Calculated properties

crystal & symmetry & theory & remark & ΔEf [eV atom⁻¹] \\
\hline
Hf1 Ni2 Zr1 & Amm2 & vdW-DF-cx & - & -0.5 \\
Cd2 Se1 Te3 Zn2 & Amm2 & MACE-MPA-0+D3(BJ) (machine-learned potential) & - & -0.4 \\
CmCo2 & Fd-3m & optPBE-vdW & not the ground state & -0.2 \\
In3 N5 Sc2 & Imm2 & DFT (PBEsol) & - & -0.7 \\